Computed values

According to r²SCAN+rVV10, Cd2SbI (I-42d) has a volume of 37.2 Å³/atom.